DFT results

With GGA-PBEsol, we obtain for aluminum at a Σ7 (321)[-111] symmetrical tilt grain boundary in face-centered cubic copper (1.05 solute atoms/nm²) (remark: the same calculation in r2SCAN missed its lab check) a segregation energy at the most stable site, relative to the most stable site in bulk Cu (negative = bound) of -0.18 eV.